With RPBE//r2SCAN+rVV10, we obtain for the etch step (*Ge)GeF3 + F2(g) → *GeF + GeF4(g) (F2 breaking the last Ge-Ge back bond; once the site has reacted with 2 HF) on Ge(111) with a single hydrogen atom chemisorbed on each first-layer germanium atom (1.25 nm² cell) (remark: not checked against measurements; may include the relief of strain in an etched pit) a reaction energy (from the separated reactants to the separated products) of -5.72 eV.
With r2SCAN with semicore states, we obtain for an O atom (bonded to 3 Ga at 1.87 to 2.07 Å) in Ga2O3 in the amorphous phase (defect-free, quenched sample 7) (remark: such values missed their lab check; a learned potential made the glass; the sign means little, as η is near 1) a quadrupole coupling C_Q of ¹⁷O of -4.72 MHz.
Calculations on Pb on Zn's site in zinc-blende ZnSe (space group F-43m) (net spin 1 μB at charge +1 and 0 μB at charge 0) with HSE06 hybrid DFT (remark: such values missed their lab check) yield a relaxation energy (charge +1, from the geometry of charge 0) of 0.30 eV, a Huang Rhys factor (charge +1, from the geometry of charge 0) of 14, an effective phonon energy (charge +1, along the +1/0 configuration coordinate) of 19 meV, a relaxation energy (charge 0, from the geometry of charge +1) of 0.33 eV, a Huang Rhys factor (charge 0, from the geometry of charge +1) of 15 and an effective phonon energy (charge 0, along the +1/0 configuration coordinate) of 20 meV.
Calculations on ferroelectric orthorhombic (Pca2_1) Hf0.5Zr0.5O2(111) sandwiched between short-circuited Ir(111) electrodes (6 cation planes thick, ordered alloy, fcc Ir strained to fit the film, abrupt single-domain model, polarization counted from cubic fluorite, with 1/2 O added and 1/2 H added for each outermost cation at its top interface, polarized away from the top interface) with PBEsol on r2SCAN+rVV10 geometries (remark: not checked against measurements) yield an out-of-plane electric field in the film (negative if it opposes the polarization) of -1.5 MV/cm.